Formula	Case	Method	Remark	Result
β-ZrF4(100) with one added ZrF4 unit	ligand transfer F* + TiCl4 → Cl* + TiFCl3, which hands Cl to the added Zr atom (originally bonded to 6 F), 1.54 nm² cell	rev-vdW-DF2//r2SCAN+rVV10	r2SCAN+rVV10 missed its lab check on barriers; a higher saddle may lie on the way; a lower path may exist; the saddle may be that of another motion	Ea from the initial state of the path 0.14 eV; saddle-point energy relative to the separated reactants -0.49 eV; ETS − E_products(ads) 0.15 eV
porous organosilicate glass (SiCOH) with two methyl groups to three Si (modelled as Si27C18O45H54)	reaction Si-O + CH3OH → Si-OCH3 + H-O of one molecule with one Si-O bond, at one 1.62 Å bond picked as typical, with the attacked Si bonded to 3 O and 1 C, and the leaving O to 2 Si at an angle of 139° to the bond	r2SCAN on r2SCAN+rVV10 geometries	the same calculation in r2SCAN+rVV10 missed its lab check on reaction energies; the glass is a bond-switching model	ΔrE relative to the infinitely separated molecule and glass, negative if exoergic 0.28 eV
H-covered Si(001)-2×1, strained by +1.5% in its plane	neutral Sb atom on Si's site, 2.44 nm² cell	HSE06-D3(BJ)//r2SCAN+rVV10	r2SCAN+rVV10 missed its lab check; a state is metallic, and so sensitive to the k-mesh; its electronic state is in doubt	energy to move the atom from the ninth to the sixth atomic layer, negative if favourable -0.04 eV; segregation energy from the ninth atomic layer to the top atomic layer, with that site's H gone to the gas as ½ H2 (negative if favourable) -1.03 eV
bare Pd(111)	ordered monolayer of the phosphonic acid C10H6F17O3P (R-PO(OH)2 → RPO3H* + ½ H2, R = 1H,1H,2H,2H-perfluorodecyl), 2.54 molecules per nm², 1 per cell	rev-vdW-DF2	not checked against measurements; r2SCAN+rVV10's magnetism here may be an artefact; without spin, though the layer may be magnetic	reaction energy per molecule relative to the uncoated surface and gas-phase molecules (negative = favorable) -1.50 eV; ΔE_rxn per unit area (vs uncoated surface + gas, negative if exothermic) -3.8 eV/nm²